DFT results

near-interfacial V_O in an amorphous HfO$_2$/Al$_2$O$_3$ bilayer, both layers amorphous, 1.9 Å deep in the a-HfO$_2$ layer measured from interface 1, bonded to 3 Hf / HSE (remark: one site in one model; this method missed its lab check) / A$_{iso}$(177Hf) of the atom with the highest spin population, q = -1: 220.9 MHz